DFT results

r2SCAN meta-GGA run on amorphous In-Zn mixed oxide with a molar In-to-Zn ratio of 1:5, Zn atom (bonded to 4 O; 3.95 Å from the defect) at an O vacancy holding one H (charge +1; as H on metal; the missing O was bonded to 4 Zn; nearest metals Zn at 2.0 Å, Zn at 2.1 Å, Zn at 2.2 Å, Zn at 2.6 Å and Zn at 3.6 Å) (remark: not checked against measurements; a learned potential made the glass; includes a lasting rearrangement of the glass; without the cell's charged background, about 0.2 eV higher per unit of positive charge; with the core hole its sign may differ) finished: initial-state Zn 1s core-level binding energy shift relative to the Zn average in the defect-free film = -0.22 eV, initial-state zinc 1s core-electron binding energy minus that of the same atom without the defect = 0.37 eV
r2SCAN + defect scattering theory run on TaSi2 (P6222), W on Ta's site (remark: not checked against measurements) finished: direction-averaged residual resistivity per atomic percent in the dilute limit = 14.1 μΩ cm per at.%, residual resistivity increase per at.% of defects along [100], dilute limit = 16.3 μΩ cm per at.%, specific residual resistivity along the c axis (dilute limit) = 9.68 μΩ cm per at.%
ωB97M-V/SMD//B3LYP-D4 with no outer waters run on [Y(H3SiO4)(H2O)7]2+ in water, dodecahedral, singlet, ligand bound by 1 O, protonated at O ×3; ligand, in any protonation state: silicate finished: Wiberg bond index between Y and the ligand O atom = 0.58, smallest Y–O(water) Wiberg bond index (WBI) = 0.28, largest Y–O(water) Wiberg bond index = 0.31
r2SCAN on r2SCAN+rVV10 geometries run on a-HfO2 with OH coverage of 6.7 nm⁻², surface O atom (bonded to 3 Hf; 3.9 Å below the adsorbate-free surface's top heavy atom) beside reacted F2 (split into 2 × F (on Hf)), θ = 0.84 nm⁻² (remark: one small patch, and a learned potential made the glass; other products may be lower) finished: Q_Bader of O (ground state) = -1.27 e, Bader charge on core-ionised O, counting the hole's positive charge = -0.78 e